Simulation summary

trigonal Ag$_2$CaTe$_2$ [P-3m1] was studied in r2SCAN (remark: doubtful: two programs disagree under PBEsol), where its linear expansion coefficient α$_{∥c}$ at 300 K equals 3.029 10⁻⁶/K.